First-principles data

| Crystal | System | Functional | Remark | Bulk-to-segregation-site energy difference for the solute, substitutional in bulk CoSi$_{2}$ as reference (negative = exothermic segregation) [eV] |
|---|---|---|---|---|
| C1 (CaF2-type) CoSi$_{2}$ with Ni substituted on Si sites at the Σ11 (113)[1-10] symmetric tilt grain boundary | Si substitutional site, 1.4 Å off the boundary plane, 1 solute/0.94 nm² | r2SCAN | not checked against measurements | -0.62 |